Simulation summary

r2SCAN+rVV10 with HSE06 band edges predicts that C2/c BiVO4(010) on Fd-3m Y2Ti2O7(100) has a valence band offset (BiVO4 relative to Y2Ti2O7) of 1.44 eV and a conduction band offset (BiVO4 relative to Y2Ti2O7) of 0.0809 eV.